We ran r²SCAN+SOC on Ta4SiSe8 (F-43m) and found that its electronic DOS in a window of about ±0.4 eV centered on the Fermi energy is 0.510 states/eV per atom.